{"compound": "4H-SiC", "system": "oxygen incorporated on the carbon sublattice paired with silicon on the carbon site, 4H polytype, charge 0, C1 symmetry", "method": "r2SCAN", "⟨d(O–Si)⟩ over 2 Si neighbors of the defect O [Å]": 1.666, "net μ_spin [μB]": 0}
{"compound": "Si-I", "system": "substitutional oxygen atom, charge +1, C2v symmetry", "method": "PBEsol at r2SCAN's lattice", "average O–Si bond length (2 bonds of the defect O, 64-site supercell, single k-point) [Å]": 1.725}
{"compound": "β-Si3N4", "space_group": "P63/m", "system": "O on N's site next to Si on N's site, charge -2, C1 symmetry", "method": "HSE06 at r2SCAN's lattice", "⟨d(O–Si)⟩ over 2 Si neighbors of the defect O [Å]": 1.632}